Task: estimate the r2SCAN result for a neutral missing copper atom (VCu) in trigonal CuNi3Co2 (P-3m1, no. 164) (36-atom simulation cell).
Answer: electronic DOS in a window of about ±0.4 eV centered on the Fermi energy 0.955 states/eV per atom, spin polarization around the Fermi energy -70.35 %, total spin magnetic moment of the cell 34.2 μ_B and largest atomic spin magnetic moment 2.015 μ_B

Q: What does r2SCAN+SOC give for neutral interstitial gallium (Ga_i) in orthorhombic GaBa2Si3 (Fmmm, no. 69) (24-atom simulation cell)?
A: The electronic DOS in a window of about ±0.4 eV centered on the Fermi energy is 0.489 states/eV per atom.

Task: estimate the BEEF-vdW result for cadmium substituting for hafnium (CdHf) (4-fold site) in tetragonal Hf3Ge2 (P4/mbm, no. 127) (sublattice concentration 1/18).
Answer: electronic DOS in a window of about ±0.4 eV centered on the Fermi energy 0.554 states/eV per atom

Task: estimate the r2SCAN result for orthorhombic Ti2WNbO8 (Cmm2, no. 35).
Answer: electronic DOS in a window of about ±0.4 eV centered on the Fermi energy 0.396 states/eV per atom